formula, space group, system, theory, remark, surface energy [J/m2], measured
InAlO3, "Cc, monoclinic", "(0 1 0)-oriented surface, 9.1 Å thick", DFT-PBEsol, -, 1.3, -
TiO2, "Pnma, orthorhombic", "(0 1 0)-oriented surface, 3.7 Å thick", MACE-MPA-0 (machine-learned potential), doubtful, 0.3, "TiO2 (rutile, P42/mnm): mean surface energy = 2.2 J/m² (anhydrous surface)"
CoPtNi, "P3m1, trigonal", "(11-20)-oriented surface, 3.9 Å thick", PET-OMat-S (machine-learned potential), -, 2.2, -
CoNiCuAl3, "Amm2, orthorhombic", "(0 1 0)-oriented surface, 8.2 Å thick", EAM (force field), -, 1.1, -
MnP-type CoP, -, "(1 0 0)-oriented surface, 5.0 Å thick", DFT-PBEsol, -, 2.5, -
MoRu, "P-6m2, hexagonal", "(11-20)-oriented surface, 5.5 Å thick", DFT-PBE, -, 2.7, -
MoIr, "R-3m, rhombohedral", "(10-10)-oriented surface, 5.5 Å thick", revPBE, doubtful: it includes the strain energy of another functional's geometry, 2.7, -
Zn3S2Se, "Cc, monoclinic", "(0 1 0)-oriented surface, 17.2 Å thick", PET-OMat-S (machine-learned potential), -, 0.3, -
Mg4SiGe, "R-3m, rhombohedral", "(11-20)-oriented surface, 4.5 Å thick", DFT-PBE, -, 0.7, -
TiMo3CN, Imm2, "(010) surface, 8.5 Å film", MACE-MPA-0 (machine-learned potential), -, 2.0, -
Ga2Al3Sb4As, "R3m, rhombohedral", "(11-20)-oriented surface, 4.3 Å thick", PBEsol+D3(BJ), doubtful: it includes the strain energy of another functional's geometry, 0.7, -
cubic Mg2Ge, -, "(1 1 1)-oriented surface, 11.0 Å thick", DFT-PBEsol, -, 0.6, -
HfTi4N5, Immm, "(001) surface, 15.3 Å film", PET-MAD-S 1.6 (machine-learned potential), -, 3.0, -
TiMo2, "Fmmm, orthorhombic", "(0 1 0)-oriented surface, 11.4 Å thick", PET-OMat-S (machine-learned potential), -, 2.4, -
Fe3Co2, R-3m, "(0001) surface, 4.1 Å film", DFT-PBE, -, 2.5, -
orthorhombic Ag2SO4, Fddd, "(001) surface, 9.2 Å film", DFT (LDA), doubtful: it includes the strain energy of another functional's geometry, 0.7, -
CaPd2As2, I4/mmm, "(100) surface, 8.6 Å film", DFT-r2SCAN, -, 0.9, -
half-Heusler YAuSn, -, "(1 1 0)-oriented surface, 9.4 Å thick", DFT-PBEsol, -, 1.4, -
Cu3Pt, Pm-3m, "(111) surface, 10.6 Å film", DFT-PBE, doubtful: it includes the strain energy of another functional's geometry, 1.3, -
NaBiS2, "R-3m, rhombohedral", "(11-20)-oriented surface, 6.1 Å thick", DFT-PBE, -, 0.6, -
TiSi, Cmmm, "(010) surface, 14.6 Å film", DFT-PBE, -, 1.2, -
GaAl2Sb2As, "Imm2, orthorhombic", "(1 0 0)-oriented surface, 8.6 Å thick", PET-MAD-S 1.6 (machine-learned potential), -, 0.6, -
LuAuSn, F-43m, "(110) surface, 11.8 Å film", DFT-PBE, -, 1.2, -
HfO2, "P4_2/nmc, tetragonal", "(1 0 0)-oriented surface, 8.9 Å thick", MACE-MPA-0 (machine-learned potential), -, 1.4, -